Simulation summary

Ca$_{3}$LiO$_{6}$Os (space group R$\bar{3}$c) | r2SCAN meta-GGA | Li root mean square displacement (1D RMSD) at 298 K 0.146 Å | Ca root mean square displacement (1D RMSD) at 298 K 0.078 Å | Os root mean square displacement (1D RMSD) at 298 K 0.057 Å | O root mean square displacement (1D RMSD) at 298 K 0.092 Å
CaGeO$_{6}$Se (space group P312) | r2SCAN meta-GGA | Ca root mean square displacement (1D RMSD) at 298 K 0.080 Å | Ge root mean square displacement (1D RMSD) at 298 K 0.064 Å | Se root mean square displacement (1D RMSD) at 298 K 0.059 Å | O root mean square displacement (1D RMSD) at 298 K 0.077 Å
B$_{2}$CrIr$_{5}$Sc$_{2}$ (space group P4/mbm) | r2SCAN meta-GGA | Sc root mean square displacement (1D RMSD) at 298 K 0.068 Å | Cr root mean square displacement (1D RMSD) at 298 K 0.060 Å | Ir root mean square displacement (1D RMSD) at 298 K 0.057 Å | B root mean square displacement (1D RMSD) at 298 K 0.072 Å
sulvanite Cu$_{3}$NbTe$_{4}$ | r2SCAN+rVV10 | Cu root mean square displacement (1D RMSD) at 298 K 0.115 Å | Nb root mean square displacement (1D RMSD) at 298 K 0.083 Å | Te root mean square displacement (1D RMSD) at 298 K 0.101 Å